DFT-PBE gives a neutral O monovacancy (V_O) (3-fold site) in ordered Ba0.5Ca0.5TiO3 [Amm2] (vs. pure elements, 30 atoms/cell) a ΔE_f of 5.00 eV.

DFT (LDA) gives a Bi atom occupying a S lattice site (Bi_S) (site 7 of 7) in ordered WS1.75Se0.25 [P3m1] (1 of 21 replaced) (remark: doubtful: it includes the strain energy of another functional's geometry) a substitution energy E_sub of 3.02 eV.

DFT-PBE gives a neutral Si vacancy (next to 1 Ge and 3 Si) in Sn6Ge3Si5 [P1] (28-atom cell) a density of states within about 0.4 eV of the Fermi energy of 0.274 states/eV per atom.

HSE06@PBE gives the (11-20) surface of LiAlS2 [P3m1] (7.5 Å film) a computed minimum direct band gap of 3.850 eV.

DFT-PBE gives bcc Sn [Im-3m] a computed band-gap energy of 0.00 eV. In experiments on Sn (α, Fd-3m), the band gap is 0.0 eV (300 K).

PBE+D3(BJ) gives a neutral S monovacancy (V_S) in PtS2 [P-3m1] (cell size N_atoms = 27) an average outward breathing displacement of the defect's nearest neighbours of -0.011 Å and a largest displacement magnitude among host-lattice atoms of 0.066 Å.

DFT-PBE predicts that a neutral Hg monovacancy (V_Hg) in CsCl-type HgMn (32-atom host supercell, Mn-rich regime) has a ΔE_f of 1.49 eV.

DFT-r2SCAN gives an In atom occupying a Pb lattice site (In_Pb) (site 1 of 4) in Pb6S5Se [P2/m] (1 of 12 replaced) a substitution energy E_sub of 0.69 eV.

revPBE predicts that the (100) surface of MgSiO3 [C2/m] (18.8 Å film) has an electron affinity (EA) of 3.06 eV.

PW91 predicts that a Cd atom occupying a Ga lattice site (Cd_Ga) in ordered CuIn0.5Ga0.5Se2 [I-4] (1 of 4 replaced) has a substitution energy E_sub of 0.48 eV.

revTPSS predicts that the zinc-blende InSb(110) surface [F-43m] (11.6 Å thick film) has an electron affinity (EA) of 3.91 eV. Measurements on the (110) surface of InSb (F-43m) find an electron affinity of 4.59 eV (single crystal, (110) face, photoelectric threshold minus gap).

WC predicts that the (010) surface of HfCoNiSi2 [C2/m] (3.7 Å film) (remark: doubtful) has a density of states within about 0.2 eV of the Fermi energy of 0.757 states/eV per atom.